DFT results

Q: What does r2SCAN+rVV10 give for the β-Si₃N₄(101̄0) surface with NH₂ and NH densities of 4.5 and 4.5 per nm², after 3.0 HCl per nm² were adsorbed (1.32 nm² cell)?
A: The highest occupied level of the slab's upper half (relative to vacuum) is -6.03 eV and the lowest unoccupied level of the slab's upper half (relative to vacuum) is -1.28 eV.

Task: estimate the HSE06//r2SCAN+rVV10 result for a rearranged form of fluorinated α-Al2O3(1-102), with terminal F and bridging F, after adsorbing 6.6 HF per nm² (1.22 nm² cell) (remark: a rebuilt layer, which a real surface needn't reach).
Answer: highest occupied level of the slab's upper half (relative to vacuum) -8.74 eV and lowest unoccupied level of the slab's upper half (relative to vacuum) -1.38 eV